{"compound": "Ag interstitial near the amorphous Al2O3/amorphous InGaZn4O7 interface", "system": "0.1 Å past interface 1 into the amorphous InGaZn4O7, for q = +3 bound to 4 O, for q = +1 bound to 4 O + 1 Zn", "method": "r2SCAN", "remark": "one site in one model; the glass itself may hold the carrier; includes a wider rearrangement of the stack; the defect moves or rebonds away from this site; not converged with the cell's size; its depth differs with its charge", "trap energy E_T − E_V for the +2/+1 transition, with respect to the a-InGaZn4O7 valence band [eV]": 0.20}
{"compound": "V_O complex with 2 N replacing 2 neighboring O, near the a-HfO2/a-InGaZn4O7 interface", "system": "0.2 Å into the a-HfO2 from interface 1", "method": "r2SCAN", "remark": "one site in one model; one charge is only metastable; the glass itself may hold the carrier; involves a charge at which two N have bonded as N2 or its anion; the defect moves or rebonds away from this site; its depth differs with its charge; the same calculation in HSE06 missed its lab check", "trap energy E_T − E_V for the +6/+5 transition, with respect to the a-InGaZn4O7 valence band [eV]": 1.55, "trap energy E_T − E_V for the +5/+4 transition, with respect to the a-InGaZn4O7 valence band [eV]": 1.88}